First-principles data

Crystal  Symmetry  Case  Functional  Remark  Result
CoSn0.5Pt0.5F6  R-3  configurationally random alloy  r²SCAN+U  -  mean abs. μ_spin in Co spheres 2.64 μB
GdNi0.75Fe0.25O3  Pnma  random alloy  r²SCAN+U  -  mean abs. μ_spin in Gd spheres 6.86 μB; mean abs. μ_spin in Ni spheres 1.28 μB; mean abs. μ_spin in Fe spheres 3.67 μB; mean abs. μ_spin in O spheres 0.05 μB
Ru0.5Co1.5MnSn  Fm-3m  configurationally random alloy  DFT (r2SCAN)  -  mean abs. μ_spin in Co spheres 1.15 μB; mean abs. μ_spin in Ru spheres 0.26 μB; mean abs. μ_spin in Mn spheres 3.45 μB
Co21Ga0.5Cr1.5B6  Fm-3m  random alloy  DFT (r2SCAN)  -  mean abs. μ_spin in Co spheres 1.44 μB; mean abs. μ_spin in Cr spheres 2.47 μB; mean abs. μ_spin in B spheres 0.08 μB
CaMg0.5Co0.5Si2O6  C2/c  configurationally random alloy  r²SCAN+U  -  mean abs. μ_spin in Co spheres 2.63 μB
Cr1.5V0.5O3  R-3c  configurationally random alloy  r²SCAN+U  -  mean abs. μ_spin in Cr spheres 2.39 μB; mean abs. μ_spin in V spheres 1.47 μB
LaGa0.125Ti0.875O3  Pnma  configurationally random alloy  r²SCAN+U  -  mean abs. μ_spin in Ti spheres 0.65 μB
Fe0.5Ta1.5B  I4/mcm  configurationally random alloy  DFT (r2SCAN)  The cell didn't keep the structure that is given, since the atoms of one kind of site moved 0.27 Å together, so its values are those of a distorted form  mean abs. μ_spin in Fe spheres 2.43 μB